Simulation summary

We ran r²SCAN on HSE06 geometries on a vacancy–P defect pair (VSi–PGe) in zinc-blende Si0.5Ge0.5 (an ordered alloy, charge 0, spin 1/2, about Cs symmetry, nucleus: Ge with 3 Si at 2.40 Å, with the most spin) (remark: the isotropic part lacks core polarization) and found that its ⁷³Ge Fermi contact hyperfine interaction is -156 MHz and its ⁷³Ge axial hyperfine parameter b (defined by A∥ = a + 2b) is -20.1 MHz.